RaPrCuS3 [Cmcm] was studied in HSE06 (remark: 4f levels left out), where its calculated band gap equals 2.12 eV.
Y2Sc2Te2Se3S2 [P-1, #2] was studied in r2SCANh, where its calculated band gap equals 0.63 eV.
ordered Bi2Zr0.75Ti1.25O7 [P1, #1] was studied in HSE06, where its calculated band gap equals 3.90 eV.
Ti4N4F [I4/mmm] was studied in r2SCAN, where its calculated band gap equals 0.00 eV.
Within HSE06, La3Ga2AlCr2O12 [I-42d, #122] is found to have a calculated band gap of 4.55 eV.
Pa2CBi [R-3m, #166] was studied in r2SCAN, where its calculated band gap equals 0.00 eV.
Within HSE06, P2O3 [P21/c] is found to have a calculated band gap of 4.41 eV.
Within r2SCAN, CaSiAs2 [I-42d] is found to have a calculated band gap of 1.25 eV.
Within r2SCAN+rVV10, Dy2Ge6Se9 [P-31m, #162] (remark: 4f levels left out) is found to have a calculated band gap of 0.83 eV.
ordered Mg0.75Cd0.25Se0.125S0.875 [P3m1, #156] was studied in HSE06, where its calculated band gap equals 2.46 eV.
Ca3Au4 [R-3, #148] was studied in r2SCAN, where its calculated band gap equals 0.00 eV.
Within HSE06, AcTa7O19 [P1, #1] is found to have a calculated band gap of 3.89 eV.